Simulation summary

When W at an interstitial site in polar orthorhombic HfO2 (Pca21) is calculated with r2SCAN, the Q_Bader(W), q = 0 is 0.94 e.
When W at an interstitial site in orthorhombic HfZrO4 (Cmmm) is calculated with r2SCAN, the Q_Bader(W), q = -4 is -0.25 e.